DFT results

At the r²SCAN level, Ti5WPt4 [P4/mmm, #123] shows a DOS near E_F (about ±0.2 eV) of 1.003 states/eV per atom. At the PBEsol level, Sc2RuPd [Fm-3m, #225] shows a DOS near E_F (about ±0.2 eV) of 0.362 states/eV per atom, an average electron speed at the Fermi level of 4.837 10⁵ m/s, a modulus of rigidity (Hill average) of 56.13 GPa, a Young's modulus (Voigt–Reuss–Hill average) of 149.1 GPa, an elastic constant C11 of 215.7 GPa and an elastic constant C12 of 109.2 GPa. At the optPBE-vdW level, Y2Ni4AlGe3 [P-4m2, #115] shows a DOS near E_F (about ±0.2 eV) of 0.609 states/eV per atom. According to r²SCAN, HfTaV2O6 [R3, #146] (with the lattice vectors of TiTaV2O6) has a DOS near E_F (about ±0.2 eV) of 0.159 states/eV per atom, a spin polarization near E_F of -99.70 % and a highest spin magnetic moment among all atomic sites of 2.384 μ_B. At the SCAN level, ZrTaPt8 [Cmmm, #65] (remark: doubtful: the k-mesh, or the interpolation on it, may be too coarse) shows a DOS near E_F (about ±0.2 eV) of 1.140 states/eV per atom. At the SOGGA level, Hf2Pt3 [Cmcm, #63] (with the lattice vectors of Ti2Pt3) shows a DOS near E_F (about ±0.2 eV) of 0.454 states/eV per atom. According to AM05, HfPdSb [P-62m] has a DOS near E_F (about ±0.2 eV) of 0.746 states/eV per atom. At the HSE06 level, Y2Pt3PdAl2 [P3m1] (-0.5% uniaxial strain along [0001]) shows a DOS near E_F (about ±0.2 eV) of 0.448 states/eV per atom. At the r²SCAN level, Rh3Zn [Imm2, #44] ((100)-plane biaxial strain: -0.75%) shows a DOS near E_F (about ±0.2 eV) of 0.657 states/eV per atom, an average electron speed at the Fermi level of 4.437 10⁵ m/s, an E_strain of 2.317 meV/atom and a mean biaxial stress (tension positive) of -3.419 GPa. According to r²SCAN, Zr2CoGe [P2_1/m, #11] ((010)-plane biaxial strain: -0.5%) has a DOS near E_F (about ±0.2 eV) of 0.908 states/eV per atom, an E_strain of 0.522 meV/atom and a mean biaxial stress (tension positive) of -0.925 GPa. According to PBEsol, cubic NbN (remark: doubtful) has a DOS near E_F (about ±0.2 eV) of 0.434 states/eV per atom. According to HSE06, ScPt2Sn [Cmcm] (remark: doubtful) has a DOS near E_F (about ±0.2 eV) of 0.246 states/eV per atom. According to r²SCAN, AgZnBi [C2/m, #12] ((010)-plane biaxial strain: -1.2%) has a DOS near E_F (about ±0.2 eV) of 0.247 states/eV per atom, an E_strain of 1.744 meV/atom and a mean biaxial stress (tension positive) of -0.973 GPa. At the PBEsol level, Sc2ZnS [Cmcm, #63] shows a DOS near E_F (about ±0.2 eV) of 0.619 states/eV per atom. According to PBEsol, Zr3Nb3Ir2 [Pmm2, #25] (applied [100]–[001] shear of +1.12%) has a DOS near E_F (about ±0.2 eV) of 0.822 states/eV per atom, an E_strain of 0.348 meV/atom and a σ_shear of 0.558 GPa. According to SCAN, TaNb2P3 [Immm, #71] (at a pressure of 3 GPa) has a DOS near E_F (about ±0.2 eV) of 0.608 states/eV per atom. According to r²SCAN+D3(BJ), Zr2GePTe2 [P-4m2] (on the lattice of Zr2GeAsTe2) has a DOS near E_F (about ±0.2 eV) of 0.297 states/eV per atom. According to PBEsol, MgLaNi [C2/m, #12] (at a pressure of 2 GPa) has a DOS near E_F (about ±0.2 eV) of 0.784 states/eV per atom. At the LDA level, a 2D slab of TaS2 (uniaxially strained in-plane by +2.4%, normal to a shortest lattice vector) shows a DOS near E_F (about ±0.2 eV) of 0.816 states/eV per atom. According to r²SCAN+D3(BJ), WNb2S4Se2 [P3m1] (+3% biaxial strain in the (0001) plane) has a DOS near E_F (about ±0.2 eV) of 0.682 states/eV per atom, an E_strain of 25.34 meV/atom and a mean biaxial stress (tension positive) of 6.463 GPa. According to r²SCAN, TiTaNbMo6 [P312, #149] ((0001)-plane biaxial strain: +0.75%) has a DOS near E_F (about ±0.2 eV) of 0.704 states/eV per atom, an E_strain of 1.485 meV/atom and a mean biaxial stress (tension positive) of 2.027 GPa. At the r²SCAN level, TiWPt2Al4 [Pmm2, #25] ((001)-plane biaxial strain: -1%) shows a DOS near E_F (about ±0.2 eV) of 0.457 states/eV per atom, an E_strain of 2.910 meV/atom and a mean biaxial stress (tension positive) of -3.116 GPa. At the LDA level, YPt2P2 [P4/nmm, #129] shows a DOS near E_F (about ±0.2 eV) of 0.239 states/eV per atom. At the BEEF-vdW level, DyRuNi [Imma] shows a DOS near E_F (about ±0.2 eV) of 1.967 states/eV per atom, a spin polarization near E_F of -60.66 % and a highest spin magnetic moment among all atomic sites of 4.617 μ_B.